Relaxed structures from a DFT study of the reaction CH3CH2OH* → CH3CH2O* + H* on Ir(111) precovered with 3.1 acac per nm²

They can include metastable forms and reference structures, such as a clean host or a free molecule. Learned potentials proposed many of the starting structures, and made any amorphous part.

A slab (C25H35Ir150O10), relaxed in rev-vdW-DF2 with the first 100 atoms held:
220
Lattice="13.643 0 0 -6.8215 11.8152 0 0 0 30" pbc="T T F"
Ir 1.364 0.788 6
Ir 4.093 0.788 6
Ir 6.821 0.788 6
Ir 9.55 0.788 6
Ir 12.279 0.788 6
Ir 0 3.151 6
Ir 2.729 3.151 6
Ir 5.457 3.151 6
Ir 8.186 3.151 6
Ir 10.914 3.151 6
Ir -1.364 5.514 6
Ir 1.364 5.514 6
Ir 4.093 5.514 6
Ir 6.822 5.514 6
Ir 9.55 5.514 6
Ir -2.729 7.877 6
Ir 0 7.877 6
Ir 2.729 7.877 6
Ir 5.457 7.877 6
Ir 8.186 7.877 6
Ir -4.093 10.24 6
Ir -1.364 10.24 6
Ir 1.364 10.24 6
Ir 4.093 10.24 6
Ir 6.822 10.24 6
Ir 0 0 8.228
Ir 2.729 0 8.228
Ir 5.457 0 8.228
Ir 8.186 0 8.228
Ir 10.914 0 8.228
Ir -1.364 2.363 8.228
Ir 1.364 2.363 8.228
Ir 4.093 2.363 8.228
Ir 6.822 2.363 8.228
Ir 9.55 2.363 8.228
Ir -2.729 4.726 8.228
Ir 0 4.726 8.228
Ir 2.729 4.726 8.228
Ir 5.457 4.726 8.228
Ir 8.186 4.726 8.228
Ir -4.093 7.089 8.228
Ir -1.364 7.089 8.228
Ir 1.364 7.089 8.228
Ir 4.093 7.089 8.228
Ir 6.821 7.089 8.228
Ir -5.457 9.452 8.228
Ir -2.729 9.452 8.228
Ir 0 9.452 8.228
Ir 2.729 9.452 8.228
Ir 5.457 9.452 8.228
Ir 0 1.575 10.456
Ir 2.729 1.575 10.456
Ir 5.457 1.575 10.456
Ir 8.186 1.575 10.456
Ir 10.914 1.575 10.456
Ir -1.364 3.938 10.456
Ir 1.364 3.938 10.456
Ir 4.093 3.938 10.456
Ir 6.822 3.938 10.456
Ir 9.55 3.938 10.456
Ir -2.729 6.301 10.456
Ir 0 6.301 10.456
Ir 2.729 6.301 10.456
Ir 5.457 6.301 10.456
Ir 8.186 6.301 10.456
Ir -4.093 8.665 10.456
Ir -1.364 8.665 10.456
Ir 1.364 8.665 10.456
Ir 4.093 8.665 10.456
Ir 6.821 8.665 10.456
Ir -5.457 11.027 10.456
Ir -2.729 11.027 10.456
Ir 0 11.027 10.456
Ir 2.729 11.027 10.456
Ir 5.457 11.027 10.456
Ir 1.364 0.788 12.684
Ir 4.093 0.788 12.684
Ir 6.821 0.788 12.684
Ir 9.55 0.788 12.684
Ir 12.279 0.788 12.684
Ir 0 3.151 12.684
Ir 2.729 3.151 12.684
Ir 5.457 3.151 12.684
Ir 8.186 3.151 12.684
Ir 10.914 3.151 12.684
Ir -1.364 5.514 12.684
Ir 1.364 5.514 12.684
Ir 4.093 5.514 12.684
Ir 6.822 5.514 12.684
Ir 9.55 5.514 12.684
Ir -2.729 7.877 12.684
Ir 0 7.877 12.684
Ir 2.729 7.877 12.684
Ir 5.457 7.877 12.684
Ir 8.186 7.877 12.684
Ir -4.093 10.24 12.684
Ir -1.364 10.24 12.684
Ir 1.364 10.24 12.684
Ir 4.093 10.24 12.684
Ir 6.822 10.24 12.684
Ir 0.008 0.021 14.938
Ir 1.393 2.345 14.926
Ir 6.822 2.349 14.883
Ir -1.359 2.362 14.9
Ir 4.113 2.366 14.934
Ir 9.563 2.359 14.897
Ir 0.001 4.719 14.883
Ir 2.748 4.731 14.915
Ir 5.465 4.732 14.894
Ir 8.202 4.721 14.92
Ir 10.91 4.715 14.909
Ir -1.381 7.094 14.874
Ir 1.36 7.094 14.9
Ir 4.081 7.09 14.924
Ir 6.81 7.095 14.937
Ir 9.524 7.099 14.936
Ir -2.742 9.448 14.901
Ir 2.717 9.449 14.905
Ir -5.461 9.456 14.905
Ir -0.009 9.457 14.909
Ir 5.451 9.455 14.945
Ir -4.077 11.812 14.916
Ir -1.363 11.807 14.902
Ir 1.371 11.787 14.933
Ir 4.097 11.795 14.963
Ir 8.205 1.581 17.027
Ir 1.395 3.958 17.042
Ir -0.053 6.293 17.045
Ir 0.056 1.625 17.094
Ir 2.775 1.598 17.133
Ir 5.525 1.618 17.067
Ir 10.919 1.587 17.127
Ir 6.849 3.929 17.071
Ir 9.592 3.948 17.116
Ir -2.71 6.318 17.076
Ir 2.693 6.299 17.105
Ir 5.399 6.349 17.092
Ir 8.197 6.276 17.107
Ir -1.403 8.64 17.067
Ir 1.295 8.645 17.128
Ir 6.799 8.623 17.088
Ir -5.427 11.039 17.092
Ir -2.718 11.007 17.114
Ir 5.492 11.039 17.121
Ir -1.326 3.952 17.183
Ir 4.145 3.976 17.213
Ir 4.027 8.697 17.172
Ir -0.039 11.03 17.207
Ir 2.726 11.05 17.158
Ir -4.131 8.677 17.268
O 6.04 1.295 19.024
O -0.043 2.192 19.046
C -1.168 3.002 19.116
C 6.527 4.129 19.115
O 5.108 6.008 19.057
O 7.175 8.514 19.057
C 3.252 9.225 19.143
C -5.438 10.63 19.138
O 3.064 10.597 19.105
C -2.283 11.29 19.139
C -0.799 11.723 19.137
O 3.058 1.422 19.234
C 11.257 2.053 19.188
O 9.479 3.649 19.241
C 5.068 4.629 19.157
O 8.063 6.007 19.191
O 2.33 6.25 19.193
C 1.829 8.585 19.17
C -5.226 9.098 19.175
O 5.833 11.113 19.206
H 6.619 3.151 19.609
H 11.532 1.123 19.704
C 10.026 2.601 19.709
C 1.8 7.25 19.746
H 1.179 9.252 19.741
H -2.375 10.34 19.686
H -4.609 11.089 19.684
C 3.729 0.539 19.819
C 7.406 5.126 19.782
C 6.947 11.068 19.779
H -0.108 4.589 20.097
H 1.098 11.329 20.12
C -1.028 4.01 20.245
H 3.168 4.296 20.168
H -4.225 7.506 20.244
H 5.166 9.163 20.175
C 4.241 4.146 20.335
H -1.883 4.7 20.275
H 4.207 7.693 20.337
C 4.146 8.789 20.292
C 0.021 11.273 20.332
C -4.467 8.565 20.383
H 4.436 3.083 20.507
H -3.536 9.123 20.553
H -0.24 10.242 20.611
H 9.558 0.869 20.867
C 9.389 1.955 20.903
H 8.315 2.172 20.948
H 0.061 7.176 20.961
C 1.15 7.037 21.081
H 6.625 0.109 21.199
H 0.55 0.735 21.204
H -0.957 3.474 21.213
H 4.536 4.716 21.237
H 3.723 9.181 21.239
C 6.978 11.518 21.209
C 3.761 0.614 21.323
C 7.448 5.178 21.285
H 8.538 8.661 21.284
H 1.343 6.026 21.458
H 4.735 1.026 21.634
H 8.443 5.491 21.629
H 6.718 5.942 21.604
H 5.966 11.528 21.634
H 2.966 1.273 21.694
H 7.168 4.219 21.736
H 9.876 2.341 21.816
H 1.499 7.792 21.802
H -5.992 10.894 21.815
H -3.146 11.428 21.77
